First-principles data

At the optB88-vdW level, a (001) film of TiCu2 (about 9 Å thick (on the ordered crystal's own axes), with Si for the outermost Cu) shows a density of states within about 0.2 eV of the Fermi energy of 0.736 states/eV per atom.